Calculated properties

crystal; symmetry; method; calculated maximum bandgap in the neighbourhood of the Fermi energy [eV]; calculated energy gap between occupied and unoccupied states [eV]
rhombohedral Cd4Se3Te; R3m, no. 160; MS-B86bl; 0.333; 0.333